First-principles data

We ran PBEsol on BaSr2Zn (space group P4mm, no. 99) and found that its lowest zone-center optical phonon frequency (negative if imaginary) is 49.97 cm-1.
We ran PET-MAD-S 1.6 (machine-learned potential) on BPt2 (space group Fddd, no. 70) and found that its lowest zone-center optical phonon frequency (negative if imaginary) is 39.17 cm-1.
We ran EAM (force field) on Co2Fe2NiPt (space group P-3m1, no. 164) and found that its lowest zone-center optical phonon frequency (negative if imaginary) is 111.8 cm-1.
We ran CHGNet 0.3.0 (machine-learned potential) on MgMnO6Sc2 (space group R-3, no. 148) and found that its lowest zone-center optical phonon frequency (negative if imaginary) is 186.3 cm-1.
When In2BP3 (space group I-4m2) is calculated with PBEsol, the lowest zone-center optical phonon frequency (negative if imaginary) is 52.46 cm-1.
When VFe2Pt3 (space group P4/mmm) is calculated with PBEsol, the lowest zone-center optical phonon frequency (negative if imaginary) is 67.71 cm-1.
When LuLaO2 (space group R-3m) is calculated with SevenNet-l3i5 (machine-learned potential), the lowest zone-center optical phonon frequency (negative if imaginary) is 54.69 cm-1.
We ran PBEsol on Bi2La3Te (space group Immm, no. 71) and found that its lowest zone-center optical phonon frequency (negative if imaginary) is 48.83 cm-1.
We ran EAM (force field) on Cu3MgNi2 (space group R-3m, no. 166) (remark: doubtful: it relaxed to a cell whose proportions differ from the given one's by over 8%) and found that its lowest zone-center optical phonon frequency (negative if imaginary) is 47.15 cm-1.
We ran PET-OMAD-S (machine-learned potential) on Nb2Ru3Y (space group P4/mmm, no. 123) and found that its lowest zone-center optical phonon frequency (negative if imaginary) is 72.69 cm-1.
When TiRu4Ge3 (space group I4/mmm) is calculated with PBEsol, the lowest zone-center optical phonon frequency (negative if imaginary) is 107.4 cm-1.
We ran PBEsol on AuHf2Pt (space group P21/m, no. 11) and found that its lowest zone-center optical phonon frequency (negative if imaginary) is 50.17 cm-1.
We ran PET-OMat-S (machine-learned potential) on Hf2FeCu (space group Fm-3m) and found that its lowest zone-center optical phonon frequency (negative if imaginary) is 113.1 cm-1.
When La2PdAl6 (space group P-3m1) is calculated with PET-OMAD-S (machine-learned potential), the lowest zone-center optical phonon frequency (negative if imaginary) is 82.50 cm-1.
When C3Hf2Ta2 (space group R3m, no. 160) is calculated with PET-OMAD-S (machine-learned potential), the lowest zone-center optical phonon frequency (negative if imaginary) is 70.64 cm-1.
We ran PET-OMat-S (machine-learned potential) on Co3Cu (space group P4/mmm, no. 123) and found that its lowest zone-center optical phonon frequency (negative if imaginary) is 140.1 cm-1.